Calculated properties

compound; space group; system; method; remark; result
hexagonal GST124; R-3m; V_Te migration, ion charge: -2, path: the easiest; HSE06 on a learned potential's paths; -; migration barrier E_m 1.13 eV
monoclinic zirconia; -; Cl_i migration, q=+1; r2SCAN; The r2SCAN search in 96 sites also met a path whose top is at only about 1.2 eV; "migration energy in the (1 0 0) plane 1.46 eV; migration barrier ΔE_m in all three dimensions (upper limit) 2.57 eV"
rutile titanium dioxide; -; diffusion of oxygen-site nitrogen via oxygen vacancies, q=+1; r2SCAN; "The test that the top is a first-order saddle didn't settle; this method missed its lab check"; migration barrier in all three dimensions 1.37 eV
bulk 2H-tungsten diselenide; -; diffusion of selenium-site sulfur via selenium vacancies, q=0; HSE06; -; "migration energy in the (0 0 1) plane 3.38 eV; energy at the top of the highest solute-atom jump 3.38 eV"
4H-silicon carbide; -; La_i migration, q=+3; r2SCAN; -; "migration energy in the (0 0 1) plane 2.70 eV; migration barrier ΔE_m in all three dimensions (upper limit) 3.84 eV"
zinc-blende aluminum arsenide; -; diffusion of aluminum-site indium via aluminum vacancies, q=-3; r2SCAN; -; "energy barrier for three-dimensional migration 1.94 eV; energy at the top of the highest solute-atom jump 1.54 eV"
wurtzite gallium nitride; -; Pd_i migration, q=+2, unpaired electrons: 2; r2SCAN; "If the spin changes on the way, to 0 unpaired electrons, the barrier in r2SCAN could be as low as 0.41 eV; If the spin changes on the way, to 0 unpaired electrons, the barrier in HSE06 could be as low as 0.44 eV; this method missed its lab check"; diffusion barrier in the (0 0 1) plane 0.62 eV
InGaAs2; P-4m2; Ni migration by the interstitial mechanism, ordered zinc-blende, charge 0; r2SCAN; -; energy barrier for three-dimensional migration 0.53 eV
zinc-blende gallium arsenide; -; diffusion of gallium-site aluminum via gallium vacancies, q=-3; HSE06; -; "energy barrier for three-dimensional migration 2.04 eV; energy at the top of the highest solute-atom jump 1.92 eV"
wurtzite beryllium oxide; -; F_i migration, q=-1; HSE06; -; migration energy in the (0 0 1) plane 0.47 eV
rhombohedral lanthanum aluminate; -; Ti_i migration, q=+4; HSE06; In r2SCAN a form with the displaced host atom further from the guest, or the host further rearranged, lies up to 0.3 eV below the lowest compact form; energy barrier for three-dimensional migration 2.42 eV
zinc-blende boron arsenide; -; Pd_i migration, q=0; r2SCAN; -; energy barrier for three-dimensional migration 1.06 eV